| formula | case | theory | remark | result |
|---|---|---|---|---|
| underdense amorphous InGaZnO4 of density 5.53 g/cm³ | O atom (bonded to 1 In, 1 Ga and 1 Zn; to 2 In, 1 Ga and 1 Zn without the defect; 2.99 Å from the defect) at interstitial H (charge -1; as a hydroxyl; nearest metals Zn at 2.4 Å, Zn at 2.5 Å, Zn at 2.6 Å, In at 3.3 Å and Ga at 3.4 Å) | r²SCAN | not checked against measurements; a learned potential made the glass; it may ionize in a larger cell; metals trap two of the electrons, and in HSE06 such forms are almost never as stable as charge +1; includes a lasting rearrangement of the glass; without the cell's charged background, about 0.2 eV higher per unit of positive charge; with the core hole its sign may differ | O 1s XPS binding energy shift (initial-state approximation) referenced to the mean of all O sites in the defect-free film -0.57 eV; initial-state O 1s core-level binding energy shift relative to the same atom in the defect-free structure -0.99 eV |
| Si(100) 2×1 with both atoms of every dimer bearing one Cl | etch step (*Si)SiCl3 + Cl(g) → *Si• + SiCl4(g) (Cl• breaking the last Si-Si back bond; once the site has reacted with 2 Cl2; Ge in place of one of the site's Si neighbours), 1.18 nm² cell | transition-state theory on HSE06-D3(BJ)//r2SCAN+rVV10 with a CCSD(T) cluster correction | this method missed its lab check on barriers; a lower path may exist; includes the strain of a crowded layer; semilocal DFT tends to lower or remove radicals' barriers; without the halogen atom's spin-orbit coupling | log10 r (r in s⁻¹ per free site) from the gas phase at 1 Torr, 25 °C -4.4; log10 r (r in s⁻¹ per free site) from the gas phase at 1 Torr, 250 °C -0.6; log10 r (r in s⁻¹ per free site) from the gas phase at 1 Torr, 600 °C 1.5 |